HSE06-D3(BJ)//r2SCAN+rVV10 run on a-SiO2 surface, F surface density 4.1 nm⁻², etch step (*O)SiF3 + CF3(g) → *O• + SiF3(CF3)(g) (CF3• breaking the last Si-O back bond, from the Si side; once the site has reacted with 2 HF), starting geometry around one Si atom: Si-F bonds of 1.56, 1.57 and 1.57 Å, Si-O bond of 1.60 Å, in a cell of 1.45 nm² (remark: this method missed its lab check on barriers; a lower path may exist; one patch of a glass that a learned potential made; one site of one small amorphous model; other bonds change too; semilocal DFT tends to lower or remove radicals' barriers; the surface is metastable, as it has a lower form) finished: reverse barrier (from the adsorbed products) = 0.73 eV, overall barrier (largest rise from any state to a later one, desorption included) = 3.38 eV